Simulation summary

compound, space group, system, method, remark, result
orthorhombic BaNa4N2, "Fddd, #70", -, DFT-PBE, -, lattice parameter a 6.462 angstrom; lattice constant b 6.464 angstrom; c lattice constant 30.09 angstrom
trigonal NiCo2Si6, "P-3m1, #164", "(10-10) face, 13.0 Å thick", DFT-PBEsol, -, electronic density of states near the Fermi level (within about 0.2 eV) 0.371 states/eV per atom
monoclinic PtCo2Fe, "C2/m, #12", -, DFT (LDA), doubtful, electronic density of states near the Fermi level (within about 0.2 eV) 1.121 states/eV per atom; spin polarization around the Fermi energy -43.28 %
hexagonal TiSiC2, "P63mc, #186", "neutral C vacancy (V(C)) (next to 3 Si and 1 Ti), 32-site supercell, all Δμ = 0 relative to the elemental phases", DFT (LDA), doubtful: it includes the strain energy of another functional's geometry, energy of formation 2.2 eV